{"formula": "LaRh2GaGe", "sg": "I4mm", "xc": "DFT-PBEsol", "electron-phonon resistivity at 300 K [micro-ohm cm]": 23}
{"formula": "W3NbC4", "sg": "P-6m2", "xc": "DFT-r2SCAN", "electron-phonon resistivity at 300 K [micro-ohm cm]": 26}